Na$_{2}$BrCl in No. 166 | HSE06 | calculated minimum direct band gap 5.53 eV
wolframite-type zinc molybdenum oxide | G0W0 from r²SCAN | offset of the lowest direct bandgap above the fundamental bandgap in one-shot GW before excitonic corrections 0.00 eV
Ge$_{13}$Sb$_{13}$Te$_{32}$ in No. 1, O$_{\mathrm{i}}$ | r²SCAN+rVV10 | interstitial oxygen binding energy 1.91 eV | V(host + one O atom) − V(host) 29.3 Å3 | M$_{tot}$(host cell + one O atom) − M$_{tot}$(host cell) 0.00 μB
Er5S7 in C2/m | r²SCAN (remark: 4f moments left out) | magnetic moment 0.00 Bohr magnetons per atom
YRu2SiC in Cmcm | r²SCAN | theoretical density 7.36 g/cm^3 | E$_{compound}$ − E$_{competing}$ phases -75 meV atom⁻¹ | energy of cohesion 6.49 eV/atom | density of states at the Fermi level 0.45 per eV per atom
K$_{2}$LiAlP$_{2}$ in No. 72 | r²SCAN+rVV10 | shear elastic modulus 21 GPa | tensile modulus 53 GPa
Ge3As2Te6 in R-3m, (0001) surface | r²SCAN | surface energy 0.05 J/m2
MgCd$_{2}$Se$_{3}$ in No. 44 | an optimally tuned hybrid (PBE-based, with a spin-orbit correction) | calculated band gap indirectness (E$_{dir}$ − E$_{g}$) from the optimally tuned hybrid 0.00 eV
ScCoGe in No. 62, (101) surface plane | RPBE (remark: on (101), O next to Co and Sc, H to Co) | RPBE energy of H$_{2}$O fragments coadsorbed on neighboring sites -2.49 eV
Mn2GaC MAX phase in P63/mmc | r²SCAN | formation energy per atom -0.17 eV/atom
Ta$_{5}$Ru$_{6}$Rh in No. 71, Pb at infinite dilution | r²SCAN | enthalpy of solution of Pb 0.99 eV | heat of solution of lead at its solubility limit 0.99 eV | volume change per Pb solute atom 2.5 Å3
Cu3TaTe4 in P-43m, (100) surface | r²SCAN (remark: may be polar) | surface energy 0.53 J/m2